## SiH$_{2}$Br$_{2}$ on Si-terminated tetragonal WSi$_{2}$(112)
detailed balance with unit sticking on rev-vdW-DF2 results
remark: this method missed its lab check on binding energies
log10 of the thermal desorption rate constant k$_{des}$ in s⁻¹ at 200 °C: 12.0
log10 of the thermal desorption rate constant k$_{des}$ in s⁻¹ at 300 °C: 12.6
log10 of the thermal desorption rate constant k$_{des}$ in s⁻¹ at 400 °C: 13.1

## O$_{2}$(ads) on Rh(111)
detailed balance with unit sticking on optB88-vdW//rev-vdW-DF2 results
remark: the same calculation in rev-vdW-DF2 missed its lab check on binding energies; some starts fell apart, so it may be short-lived
log10 of the thermal desorption rate constant k$_{des}$ in s⁻¹ at 200 °C: -1.3
log10 of the thermal desorption rate constant k$_{des}$ in s⁻¹ at 300 °C: 1.8
log10 of the thermal desorption rate constant k$_{des}$ in s⁻¹ at 400 °C: 3.9

## Si$_{2}$Cl$_{6}$* on Si-terminated TiSi(210) (cell axes b < c < a)
detailed balance with unit sticking on optB88-vdW//rev-vdW-DF2 results
remark: the same calculation in rev-vdW-DF2 missed its lab check on binding energies
log10 of the thermal desorption rate constant k$_{des}$ in s⁻¹ at 200 °C: 6.2
log10 of the thermal desorption rate constant k$_{des}$ in s⁻¹ at 300 °C: 8.0
log10 of the thermal desorption rate constant k$_{des}$ in s⁻¹ at 400 °C: 9.3

## CH3C(O)NCH2 adsorbed on Ru(0001)
detailed balance with unit sticking on r²SCAN+rVV10//rev-vdW-DF2 results
remark: the same calculation in rev-vdW-DF2 missed its lab check on binding energies
log10 of the thermal desorption rate constant k$_{des}$ in s⁻¹ at 200 °C: -15.0
log10 of the thermal desorption rate constant k$_{des}$ in s⁻¹ at 300 °C: -9.1
log10 of the thermal desorption rate constant k$_{des}$ in s⁻¹ at 400 °C: -4.9

## SiH3CH2CHCH2 adsorbed on Co/Si-terminated CoSi(100)
detailed balance with unit sticking on RPBE//rev-vdW-DF2 results
remark: the same calculation in rev-vdW-DF2 missed its lab check on binding energies; some starts fell apart, so it may be short-lived
log10 of the thermal desorption rate constant k$_{des}$ in s⁻¹ at 200 °C: 8.3
log10 of the thermal desorption rate constant k$_{des}$ in s⁻¹ at 300 °C: 10.1
log10 of the thermal desorption rate constant k$_{des}$ in s⁻¹ at 400 °C: 11.3

## Si$_{2}$H$_{6}$(ads) on Mo(321)
detailed balance with unit sticking on RPBE//rev-vdW-DF2 results
remark: the same calculation in rev-vdW-DF2 missed its lab check on binding energies; some starts fell apart, so it may be short-lived
log10 of the thermal desorption rate constant k$_{des}$ in s⁻¹ at 200 °C: -3.5
log10 of the thermal desorption rate constant k$_{des}$ in s⁻¹ at 300 °C: 0.1
log10 of the thermal desorption rate constant k$_{des}$ in s⁻¹ at 400 °C: 2.5

## SiH$_{3}$OC(CH$_{3}$)(CHC(CH$_{3}$)(O)) on Ir(211)
detailed balance with unit sticking on optB88-vdW//rev-vdW-DF2 results
remark: the same calculation in rev-vdW-DF2 missed its lab check on binding energies; a lower, chelated state may have been missed; some starts fell apart, so it may be short-lived
log10 of the thermal desorption rate constant k$_{des}$ in s⁻¹ at 200 °C: -10.3
log10 of the thermal desorption rate constant k$_{des}$ in s⁻¹ at 300 °C: -5.2
log10 of the thermal desorption rate constant k$_{des}$ in s⁻¹ at 400 °C: -1.6

## CH$_{3}$NH$_{2}$* on the Si-terminated hexagonal MoSi$_{2}$(10$\bar{1}$1) surface
detailed balance with unit sticking on r²SCAN+rVV10//rev-vdW-DF2 results
remark: the same calculation in rev-vdW-DF2 missed its lab check on binding energies
log10 of the thermal desorption rate constant k$_{des}$ in s⁻¹ at 200 °C: 2.7
log10 of the thermal desorption rate constant k$_{des}$ in s⁻¹ at 300 °C: 5.2
log10 of the thermal desorption rate constant k$_{des}$ in s⁻¹ at 400 °C: 6.9

## N(CH3)3 adsorbed on Ni(111)
detailed balance with unit sticking on r²SCAN+rVV10//rev-vdW-DF2 results
remark: the same calculation in rev-vdW-DF2 missed its lab check on binding energies
log10 of the thermal desorption rate constant k$_{des}$ in s⁻¹ at 200 °C: 4.0
log10 of the thermal desorption rate constant k$_{des}$ in s⁻¹ at 300 °C: 6.2
log10 of the thermal desorption rate constant k$_{des}$ in s⁻¹ at 400 °C: 7.7

## SiH$_{2}$Cl$_{2}$(ads) on W(110)
detailed balance with unit sticking on RPBE//rev-vdW-DF2 results
remark: the same calculation in rev-vdW-DF2 missed its lab check on binding energies; some starts fell apart, so it may be short-lived
log10 of the thermal desorption rate constant k$_{des}$ in s⁻¹ at 200 °C: -2.2
log10 of the thermal desorption rate constant k$_{des}$ in s⁻¹ at 300 °C: 1.1
log10 of the thermal desorption rate constant k$_{des}$ in s⁻¹ at 400 °C: 3.4

## SiCl$_{3}$N(CH$_{3}$)$_{2}$ on the Ni/Si-terminated (111) surface of NiSi
detailed balance with unit sticking on r²SCAN+rVV10//rev-vdW-DF2 results
remark: the same calculation in rev-vdW-DF2 missed its lab check on binding energies
log10 of the thermal desorption rate constant k$_{des}$ in s⁻¹ at 200 °C: 10.1
log10 of the thermal desorption rate constant k$_{des}$ in s⁻¹ at 300 °C: 11.5
log10 of the thermal desorption rate constant k$_{des}$ in s⁻¹ at 400 °C: 12.5

## SiH$_{2}$F$_{2}$ adsorbed on the Si-terminated CoSi$_{2}$(111) surface
detailed balance with unit sticking on r²SCAN+rVV10//rev-vdW-DF2 results
remark: the same calculation in rev-vdW-DF2 missed its lab check on binding energies
log10 of the thermal desorption rate constant k$_{des}$ in s⁻¹ at 200 °C: 13.0
log10 of the thermal desorption rate constant k$_{des}$ in s⁻¹ at 300 °C: 13.3
log10 of the thermal desorption rate constant k$_{des}$ in s⁻¹ at 400 °C: 13.4